First-principles data

At the DFT (r2SCAN) level, S on O's site next to Sr on Hf's site in monoclinic HfO2 (P21/c) (charge 0, on the O site with 3 Hf at 2.04 to 2.14 Å, atom: S with 1 O at 1.68 Å, 5 Hf at 2.42 to 3.25 Å and 1 Sr at 2.72 Å, part of the defect) shows a ground-state partial charge on sulfur from Bader analysis of -0.11 e.
At the DFT (r2SCAN) level, diffusion of interstitial S in orthorhombic titanium disilicide (Cmcm) (S kick-out mechanism on the Si sublattice, rate-limiting saddle for three-dimensional diffusion, 5 Si and 2 Ti around S, host Si relaxed off-site) shows a partial charge on sulfur from Bader analysis of -1.82 e and a QTAIM atomic basin volume of S of 17.2 Å^3.
According to DFT (r2SCAN), interstitial S in Ni2Si (Pnma) (most stable site, S next to 4 Ni and 2 Si) has a partial charge on sulfur from Bader analysis of -1.21 e and a QTAIM atomic basin volume of S of 13.8 Å^3.
At the r²SCAN on r²SCAN+rVV10 geometries level, an S atom (bonded to H and C, and to Al of the surface) of intact adsorbed EtSH on pristine surface of amorphous Al$_2$O$_3$ (coverage = 0.90/nm2) (remark: one small patch, and a learned potential made the glass; at best metastable, as a reacted form is lower) shows a Bader effective charge of sulfur in the ground state of -0.16 e, a net Bader charge of the core-ionized sulfur atom, core-hole charge included of -0.12 e and a core-hole-induced increase in the adsorbate's Bader electron count (overestimates CT) of 0.14.